Computed values

WC predicts that In3Sc4N7 (space group I4/mmm, No. 139) has a reciprocal of the direction-averaged inverse hole effective mass of 0.475 mₑ.
r²SCAN+D3(BJ) gives GaAlSe3 (space group Cmc21) a longest Se bond length in the first coordination shell of 2.697 Å.
DFT (LDA) predicts that Mo2CrPtN (space group P4/mmm) has a net magnetization of 0.0 μB per atom.
DFT-HSE06 predicts that VBaAs2O8 (space group C2/m, No. 12) (under biaxial strain of +1% in the (001) plane, other dimensions fixed) has a maximum site-projected spin moment of 0.987 Bohr magnetons.
DFT-HSE06 gives VNaF3 (space group Imma, No. 74) a net magnetization of 0.6 μB per atom.
DFT-r2SCAN predicts that AgSb2PSe2 (space group I-4m2, No. 119) has a mass per unit volume of 5.595 g/cm^3, an average distance from each atom to its closest neighbor of 2.669 Å, an a-axis lattice constant of 4.884 Å, a cell parameter along the c axis of 13.44 Å and an average Sb-site bond length (4 nearest neighbors) of 2.686 Å.
DFT-PBEsol gives SnZr3NbO10 (space group R3m, No. 160) a density of states within about 0.4 eV of the Fermi energy of 0.185 states/eV per atom.
When unstrained Co2MnGe (Fm-3m) is measured, the saturation moment per atom is 1.27 μB (low temperature compared to Tc, SQUID magnetometry). DFT-r2SCAN gives Heusler Co2MnGe ((001) biaxial strain, ε = +0.8%) a net magnetization of 1.3 μB per atom.
mBEEF gives Sc2BaS4O12 (space group P-1, No. 2) a reciprocal of the direction-averaged inverse hole effective mass of 1.972 mₑ.
HSEsol gives BaMn2Pb2 (space group I4/mmm) (on the lattice of BaMn2Sn2) a calculated band gap of 0.0 eV.
r²SCAN-L predicts that Cu3AsS3Se (space group Aem2, No. 39) (remark: doubtful: it includes the strain energy of another functional's geometry) has an energy relative to the Cm ordering of 0.880 meV per atom.
DFT-r2SCAN gives InNbO4 (indium niobate) (space group P2/c, No. 13) (remark: doubtful) an electron effective mass of 1.16 mₑ.
DFT (LDA) gives HfTi2VO8 (space group C222) (+1.6% biaxial strain in the (100) plane) a density of states within about 0.4 eV of the Fermi energy of 0.343 states/eV per atom, a DOS spin polarization near E_F of 80.89 % and a maximum site-projected spin moment of 0.714 Bohr magnetons.
LC-ωPBE predicts that Cs2TeCl2Br4 (space group I4/mmm, No. 139) has a calculated minimum direct energy gap of 7.460 eV.
In the lab, CuAl2 (θ, I4/mcm) shows a formation enthalpy of -40.2 kJ/mol. DFT-PBEsol predicts that CuAl2 (space group I41/amd, No. 141) has a formation energy of -0.1 eV/atom.
DFT (LDA) gives C4H8N10O8 (space group P-1, No. 2) (P = 6 GPa) an electron effective mass of 2.98 mₑ.
DFT-r2SCAN predicts that post-aragonite calcium carbonate (space group Pmmn, No. 59) (P = 8 GPa) has a longest C bond length in the first coordination shell of 1.295 Å and a volume change of -8.374 %.
PET-OMAD-S+D3(BJ) (machine-learned potential) gives AsSeBr (space group P63mc, No. 186) (remark: without LO-TO splitting) a highest phonon wavenumber at q = 0 (without LO–TO splitting) of 269 cm-1.
rev-vdW-DF2 gives Na2IrF6 (sodium hexafluoroiridate(IV)) (space group P-31m, No. 162) a net magnetization of 0.1 μB per atom.
DFT-PBEsol predicts that AuNi3Se (space group Pm-3m, No. 221) (remark: without LO-TO splitting) has a highest phonon wavenumber at q = 0 (without LO–TO splitting) of 458 cm-1.
DFT-r2SCAN gives RuBaN3 (space group Cmcm, No. 63) (in the CaRuN3 lattice) a density of states within about 0.2 eV of the Fermi energy of 0.326 states/eV per atom.
DFT-r2SCAN predicts that Zn4SrSb4 (space group I4/m, No. 87) (remark: doubtful: it includes the strain energy of another functional's geometry) has a formation energy of -0.1 eV/atom.
rMS-RPBEl gives Bi5Hf3In (space group P6/mmm, No. 191) (remark: doubtful) a density of states within about 0.2 eV of the Fermi energy of 0.668 states/eV per atom.
Experiment gives unstrained Fe3Al (Fm-3m) a saturation moment per atom of 1.3 μB. DFT-HSE06 gives D03-ordered triiron aluminide (under biaxial strain of +2% in the (111) plane, other dimensions fixed) a net magnetization of 2.0 μB per atom.